| crystal | system | theory | remark | result |
|---|---|---|---|---|
| gaseous Co(C2Me2) | name: (2-butyne)cobalt | ωB97M-V//ωB97X-D3(BJ) | not checked against measurements; a ground state's spin is unsure | adiabatic EA 0.50 eV |
| gaseous TiO | name: titanium monoxide | ωB97M-V//ωB97X-D3(BJ) | - | adiabatic EA 1.22 eV |
| gaseous TaI5 | name: tantalum pentaiodide | CCSD(T)//ωB97X-D3(BJ) | not checked against measurements; this method's vertical and adiabatic electronic energies are in an impossible order, so at least one is poor | adiabatic EA 3.08 eV |
| gaseous P(NH2)(OtBu) | name: amido(tert-butoxo)phosphorus | ωB97M-V//ωB97X-D3(BJ) | not checked against measurements | adiabatic EA 0.53 eV |
| gaseous Al(CH2Ph)Cl2 | name: (benzyl)dichloroaluminium | CCSD(T)//ωB97X-D3(BJ) | not checked against measurements | adiabatic EA 1.07 eV; VDE (anion) 2.20 eV |
| gaseous TiCl2(hfac) | name: dichloro(hexafluoroacetylacetonato)titanium | ωB97M-V//ωB97X-D3(BJ) | not checked against measurements; spin-contaminated | adiabatic EA 3.01 eV |
| gaseous Fe(acac) | name: (acetylacetonato)iron | B2GP-PLYP-D3(BJ)//ωB97X-D3(BJ) | this method's mean absolute error is over its lab check's limit; a ground state's spin is unsure | adiabatic EA 0.45 eV |
| gaseous AsH(NEt2)2 | name: bis(diethylamino)arsine | PBE0-D3(BJ)//ωB97X-D3(BJ) | not checked against measurements; the ion is at best metastable | adiabatic EA -0.45 eV; VDE (anion) 0.87 eV |
| gaseous Ni(CO)3(PMe3) | name: tricarbonyl(trimethylphosphine)nickel | ωB97M-V//ωB97X-D3(BJ) | not checked against measurements; the double hybrid and the other functionals disagree; the ion is at best metastable; a dipole-bound anion wouldn't show in this basis | adiabatic electron affinity (anion is a weakly bound complex of fragments) -0.12 eV |
| gaseous Hf(SiH3)(NMe2)3 | name: tris(dimethylamido)(silyl)hafnium | ωB97M-V//ωB97X-D3(BJ) | not checked against measurements; the ion is at best metastable; a dipole-bound anion wouldn't show in this basis | adiabatic EA -0.22 eV |
| gaseous TiF4(NCMe) | name: (acetonitrile)tetrafluorotitanium | ωB97M-V//ωB97X-D3(BJ) | not checked against measurements; the ion may have a lower form | adiabatic electron affinity (anion is a weakly bound complex of fragments) 1.75 eV |
| gaseous B(CH2Ph)Cl2 | name: (benzyl)dichloroborane | CCSD(T)//ωB97X-D3(BJ) | not checked against measurements | adiabatic EA 0.32 eV; VDE (anion) 1.27 eV |